With r2SCAN, we obtain for V2Mo2O11 in P-1 a ΔE vs. competing phases of 24 meV per atom.
Calculations on GdGe39AsSe32S7 in P1 with r2SCAN yield a ΔE vs. competing phases of 97 meV per atom.
With r2SCAN+rVV10, we obtain for Zn3In2Ge3Te9 in P3m1 a ΔE vs. competing phases of 89 meV per atom.
With r2SCAN, we obtain for LiHf6Zr10O29N in P1 a ΔE vs. competing phases of 86 meV per atom.
With r2SCAN, we obtain for BaV2WO6 in Amm2 (remark: with spin-orbit coupling) a ΔE vs. competing phases of 32 meV per atom.
Calculations on Hf2ZrTiWC5 in P63mc with r2SCAN (remark: with spin-orbit coupling) yield a ΔE vs. competing phases of 52 meV per atom.
With r2SCAN, we obtain for PbO in Pnma a ΔE vs. competing phases of 46 meV per atom.
With r2SCAN, we obtain for BaSrZrNbO6 in R-3 a ΔE vs. competing phases of 106 meV per atom.
Calculations on LiCuAl in P3m1 with r2SCAN yield a ΔE vs. competing phases of -4 meV per atom and a density of states at the Fermi energy of 0.21 per eV per atom.
With r2SCAN, we obtain for CrZr31O15N33 in P1 a ΔE vs. competing phases of 32 meV per atom.
With r2SCAN, we obtain for Ni2Ge in P21/m a ΔE vs. competing phases of 24 meV per atom and a density of states at the Fermi energy of 0.35 per eV per atom.
Calculations on Ti4NiCd4 in I4/mmm with r2SCAN yield a ΔE vs. competing phases of 144 meV per atom, a cohesive energy (E_coh) of 3.07 eV atom⁻¹ and a density of states at the Fermi energy of 0.62 per eV per atom.
With r2SCAN+D4, we obtain for Ti3Te7 in Pmmn (remark: with spin-orbit coupling) a ΔE vs. competing phases of 51 meV per atom.
Calculations on Pd6Ge2Te in P-62c with r2SCAN+rVV10 yield a ΔE vs. competing phases of 51 meV per atom and a density of states at the Fermi energy of 0.42 per eV per atom.
With r2SCAN, we obtain for BaLaPt4 in F-43m a ΔE vs. competing phases of 49 meV per atom and a density of states at the Fermi energy of 0.74 per eV per atom.
Calculations on Na8Au2Te5Cl30 in P-1 with r2SCAN+rVV10 (remark: with spin-orbit coupling) yield a ΔE vs. competing phases of 41 meV per atom.
With r2SCAN, we obtain for W2MoGeSi5 in Cmmm (remark: with spin-orbit coupling) a ΔE vs. competing phases of 33 meV per atom.
Calculations on Bi3Mg2Br4 in P3 with r2SCAN+rVV10 (remark: with spin-orbit coupling) yield a ΔE vs. competing phases of 42 meV per atom.
Calculations on Sr8Hf3Ge5O24 in Pm-3m with r2SCAN yield a ΔE vs. competing phases of 29 meV per atom.
With r2SCAN, we obtain for Ti3Au4C2 in P63/mmc (remark: with spin-orbit coupling) a ΔE vs. competing phases of 46 meV per atom.
With r2SCAN+rVV10, we obtain for Yb2GeS4 in Pnma (remark: with spin-orbit coupling) a ΔE vs. competing phases of 57 meV per atom.
Calculations on La5RuS4 in I4/m with r2SCAN yield a ΔE vs. competing phases of 38 meV per atom.
With rev-vdW-DF2, we obtain for WTeSe in P31c (remark: with spin-orbit coupling) a ΔE vs. competing phases of 64 meV per atom.
Calculations on Zr13Nb6C18O2 in R-3m with r2SCAN yield a ΔE vs. competing phases of 29 meV per atom, a cohesive energy (E_coh) of 7.64 eV atom⁻¹ and a density of states at the Fermi energy of 0.24 per eV per atom.